First-principles data

## trigonal Zr10GeBi6 [P-31m]
r²SCAN results
bismuth 6s occupation number per atom: 1.6
Bi 6s-band center vs. E_F (occupied states): -12.02 eV
bismuth 6p occupation number per atom: 3.5
Bi 6p-band center vs. E_F (occupied states): -3.82 eV